At the r²SCAN+rVV10 level, InMg₄LiO₆ in P4/nmm shows a bulk modulus of 157 GPa.
According to DFT (r2SCAN), Ba2HfTaO6 in P63/mmc has a bulk modulus of 159 GPa.
According to DFT (r2SCAN), hexagonal Mn₅Si₃ has a bulk modulus of 147 GPa.
At the DFT (r2SCAN) level, ThSiS₄ in I4₁/amd shows a bulk modulus of 70 GPa.
According to r²SCAN+rVV10, Tc₂Ti₂O₁₁ in R3̄m has a bulk modulus of 44 GPa.
According to DFT (r2SCAN), KCu3S2 in C2/m has a bulk modulus of 50 GPa.
According to DFT (r2SCAN), B₄C in Cm has a bulk modulus of 246 GPa. When B4C (R-3m) is measured, the bulk modulus is 247 GPa.
According to r²SCAN+U, Mg5Zn2NiO8 in P4/mmm has a bulk modulus of 178 GPa.
At the r²SCAN+rVV10 level, Mg₆Sb₂Te₃ in I4̄m2 shows a bulk modulus of 39 GPa.
At the DFT (PBEsol) level, Lu4InTe3 in P2/c shows a bulk modulus of 61 GPa.
At the DFT (r2SCAN) level, CoYLa in Immm shows a bulk modulus of 31 GPa.
At the DFT (r2SCAN) level, Na₃B₃C₂₀ in Pm3̄n shows a bulk modulus of 322 GPa.
At the r²SCAN+rVV10 level, SrRaSi₂N₄ in P2₁/c shows a bulk modulus of 106 GPa.
At the r²SCAN+rVV10 level, GaCu₂BTe₄ in I4̄ shows a bulk modulus of 67 GPa.
At the DFT (r2SCAN) level, Rh₂HgS₄ in P2/m shows a bulk modulus of 52 GPa.
At the r²SCAN+U level, NiSrP₂O₇ in P2₁/c shows a bulk modulus of 72 GPa.